r2SCAN gives ScTaN (P4/nmm) a density of 9.65 g cm⁻³, an energy above the convex hull of competing phases of 48 meV per atom, an atomisation energy per atom of 7.00 eV per atom and a N(E$_{F}$) of 0.46 per eV per atom.
r2SCAN predicts that Hf$_{4}$C$_{3}$N (No. 166) has a density of 12.89 g cm⁻³, an energy above the convex hull of competing phases of 8 meV per atom, an atomisation energy per atom of 7.98 eV per atom and a N(E$_{F}$) of 0.14 per eV per atom.